Simulation summary

Compound  Space group  Case  Functional  Specific surface energy [J m⁻²]
Ti2TaO2N  P3121  (10-12) surface  r2SCAN meta-GGA  2.12